Calculated properties

- C10H10Na2O8S2 in P21/c: r2SCAN+rVV10 single-crystal elastic constant C46 -4.4 GPa
- BaCuCr2O8 in P-1: r²SCAN hydrostatic pressure coefficient of the energy gap -65.1 meV/GPa, theoretical derivative of the band gap with respect to ln V 3.09 eV, theoretical change in the smallest direct energy gap per unit volumetric strain 2.88 eV, fractional change in magnetic moment per fractional change in volume -0.03, K 47.4 GPa
- Tl4BiCl7 in C2/m: r2SCAN+rVV10 NN Bi–Cl separation 2.68 angstrom, NN Tl–Cl separation 2.79 angstrom
- Zr3Cu2Zn in P4/mmm: r²SCAN N(E_F) 0.70 per eV per atom
- Ca2NiPt4Sb3 in P-4m2: r²SCAN total magnetic moment per atom 0.00 μ_B/atom
- Li2SnTeO6 in Pnn2: r²SCAN Sn 5s orbital occupancy per atom 0.6, occupied Sn 5s band center relative to the valence band maximum -6.40 eV, Sn 5p orbital occupancy per atom 0.9, occupied Sn 5p band center relative to the valence band maximum -3.90 eV, Te 5s orbital occupancy per atom 0.7, occupied Te 5s band center relative to the valence band maximum -9.37 eV
- LiCuF3 in Cc: r2SCAN+U max. atomic-sphere spin moment m_s 0.80 Bohr magnetons, energy difference E_non-AM − E_AM between the most stable non-altermagnetic and altermagnetic orders -2.7 meV per magnetic atom
- AuSnIrSe3 in Cmcm: r²SCAN avg. Bader charge (Au) -0.25 e, avg. Bader charge (Sn) 1.04 e, avg. Bader charge (Ir) 0.29 e, avg. Bader charge (Se) -0.36 e